Simulation summary

With HSE06 hybrid DFT, we obtain for an O vacancy in a stack of amorphous HfO2 between TiN(001) electrodes (6.2 Å from the electrode's outer plane at interface 1, in the amorphous HfO2, at a site bonded to 3 Hf, 8.6×10¹³ per cm²) (remark: one site in one model; includes a wider rearrangement of the stack; a lone defect's would differ; not checked against measurements) an E^f at EF of the metal electrode, vs. O₂ molecules of 5.28 eV, an oxygen scavenging energy of this site, with the O ending as an interstitial in the electrode interior (negative = favorable) of 6.94 eV, a scavenging energy for moving this site's O into an existing N vacancy in the electrode (negative = favourable) of 1.25 eV and an energy change on moving this site's O atom to the closer interface (negative if energetically favorable) of 1.29 eV.